Calculations on orthorhombic Rb$_{2}$Te$_{2}$ (Pbam, no. 55) with r2SCAN+rVV10 yield a Rb RMS displacement per axis at 298 K of 0.158 Å and a Te RMS displacement per axis at 298 K of 0.147 Å.
With r2SCAN, we obtain for tetragonal LuBi$_{2}$O$_{4}$I (P4/mmm, no. 123) a Lu RMS displacement per axis at 298 K of 0.079 Å, a Bi RMS displacement per axis at 298 K of 0.075 Å, an O RMS displacement per axis at 298 K of 0.086 Å and an I RMS displacement per axis at 298 K of 0.114 Å.
Calculations on Mg3CdSe4 (P-43m) with r2SCAN+rVV10 yield a Mg RMS displacement per axis at 298 K of 0.129 Å, a Cd RMS displacement per axis at 298 K of 0.138 Å and a Se RMS displacement per axis at 298 K of 0.121 Å.
With r2SCAN, we obtain for tetragonal ZnCoON (P4/nmm, no. 129) a Zn RMS displacement per axis at 298 K of 0.100 Å, a Co RMS displacement per axis at 298 K of 0.075 Å, an O RMS displacement per axis at 298 K of 0.088 Å and a N RMS displacement per axis at 298 K of 0.085 Å.
With r2SCAN+rVV10, we obtain for tetragonal Mn$_{2}$GeSe$_{4}$ (I-42m, no. 121) a Mn RMS displacement per axis at 298 K of 0.132 Å, a Ge RMS displacement per axis at 298 K of 0.116 Å and a Se RMS displacement per axis at 298 K of 0.127 Å.
With r2SCAN+U, we obtain for tetragonal Cs$_{2}$V$_{4}$O$_{9}$ (P4$_{2}$/m, no. 84) a Cs RMS displacement per axis at 298 K of 0.151 Å, a V RMS displacement per axis at 298 K of 0.093 Å and an O RMS displacement per axis at 298 K of 0.124 Å.
With r2SCAN, we obtain for Zr2Zn (I4/mmm) a Zr RMS displacement per axis at 298 K of 0.089 Å and a Zn RMS displacement per axis at 298 K of 0.114 Å.
With r2SCAN+rVV10, we obtain for trigonal SrMg$_{2}$As$_{2}$ (P-3m1, no. 164) a Sr RMS displacement per axis at 298 K of 0.092 Å, a Mg RMS displacement per axis at 298 K of 0.096 Å and an As RMS displacement per axis at 298 K of 0.084 Å.
Calculations on rhombohedral Cs$_{4}$CdNi$_{3}$F$_{12}$ (R-3m, no. 166) with r2SCAN+U yield a Cs RMS displacement per axis at 298 K of 0.117 Å, a Cd RMS displacement per axis at 298 K of 0.084 Å, a Ni RMS displacement per axis at 298 K of 0.088 Å and a F RMS displacement per axis at 298 K of 0.118 Å.
Calculations on HP-KB3O5 (C2/c) with r2SCAN yield a K RMS displacement per axis at 298 K of 0.137 Å, a B RMS displacement per axis at 298 K of 0.075 Å and an O RMS displacement per axis at 298 K of 0.086 Å.
With r2SCAN, we obtain for cubic Li$_{9}$NS$_{3}$ (Pm-3m, no. 221) a Li RMS displacement per axis at 298 K of 0.127 Å, a N RMS displacement per axis at 298 K of 0.083 Å and a S RMS displacement per axis at 298 K of 0.090 Å.
Calculations on tetragonal Hf$_{4}$CoP (P4/mcc, no. 124) with r2SCAN yield a Hf RMS displacement per axis at 298 K of 0.073 Å, a Co RMS displacement per axis at 298 K of 0.080 Å and a P RMS displacement per axis at 298 K of 0.082 Å.
With r2SCAN, we obtain for monoclinic Ag$_{2}$Mg$_{3}$F$_{8}$ (C2/m, no. 12) an Ag RMS displacement per axis at 298 K of 0.128 Å, a Mg RMS displacement per axis at 298 K of 0.104 Å and a F RMS displacement per axis at 298 K of 0.119 Å.
Calculations on monoclinic Ba$_{4}$LaRu$_{3}$O$_{12}$ (C2/m, no. 12) with r2SCAN yield a Ba RMS displacement per axis at 298 K of 0.104 Å, a La RMS displacement per axis at 298 K of 0.073 Å, a Ru RMS displacement per axis at 298 K of 0.069 Å and an O RMS displacement per axis at 298 K of 0.111 Å.
Calculations on TaPd5Cu2 (I4/mmm) with r2SCAN yield a Ta RMS displacement per axis at 298 K of 0.068 Å, a Pd RMS displacement per axis at 298 K of 0.070 Å and a Cu RMS displacement per axis at 298 K of 0.082 Å.
With r2SCAN, we obtain for trigonal K$_{2}$Sn$_{2}$Si$_{2}$O$_{7}$ (P-3m1, no. 164) a K RMS displacement per axis at 298 K of 0.122 Å, a Sn RMS displacement per axis at 298 K of 0.088 Å, a Si RMS displacement per axis at 298 K of 0.078 Å and an O RMS displacement per axis at 298 K of 0.104 Å.
Calculations on Li4Ca3Si2N6 (C2/m) with r2SCAN yield a Li RMS displacement per axis at 298 K of 0.100 Å, a Ca RMS displacement per axis at 298 K of 0.093 Å, a Si RMS displacement per axis at 298 K of 0.059 Å and a N RMS displacement per axis at 298 K of 0.075 Å.
Calculations on monoclinic Na$_{2}$ZnPt$_{2}$O$_{6}$ (C2/m, no. 12) with r2SCAN yield a Na RMS displacement per axis at 298 K of 0.108 Å, a Zn RMS displacement per axis at 298 K of 0.082 Å, a Pt RMS displacement per axis at 298 K of 0.059 Å and an O RMS displacement per axis at 298 K of 0.077 Å.
With r2SCAN, we obtain for ZnZrF6 (R-3) a Zn RMS displacement per axis at 298 K of 0.095 Å, a Zr RMS displacement per axis at 298 K of 0.088 Å and a F RMS displacement per axis at 298 K of 0.134 Å.
Calculations on monoclinic Na$_{5}$TaO$_{5}$ (C2/c, no. 15) with r2SCAN yield a Na RMS displacement per axis at 298 K of 0.110 Å, a Ta RMS displacement per axis at 298 K of 0.072 Å and an O RMS displacement per axis at 298 K of 0.100 Å.
Calculations on MgIn4SnSe8 (R3m) with r2SCAN+rVV10 yield a Mg RMS displacement per axis at 298 K of 0.128 Å, an In RMS displacement per axis at 298 K of 0.137 Å, a Sn RMS displacement per axis at 298 K of 0.151 Å and a Se RMS displacement per axis at 298 K of 0.128 Å.
Calculations on LiP (P21/c) with r2SCAN yield a Li RMS displacement per axis at 298 K of 0.150 Å and a P RMS displacement per axis at 298 K of 0.100 Å.
Calculations on orthorhombic Sr$_{2}$Cu$_{3}$O$_{5}$ (Cmmm, no. 65) with r2SCAN yield a Sr RMS displacement per axis at 298 K of 0.076 Å, a Cu RMS displacement per axis at 298 K of 0.075 Å and an O RMS displacement per axis at 298 K of 0.088 Å.
Calculations on orthorhombic SrLaNiO$_{4}$ (Cmcm, no. 63) with r2SCAN+U yield a Sr RMS displacement per axis at 298 K of 0.071 Å, a La RMS displacement per axis at 298 K of 0.070 Å, a Ni RMS displacement per axis at 298 K of 0.056 Å and an O RMS displacement per axis at 298 K of 0.091 Å.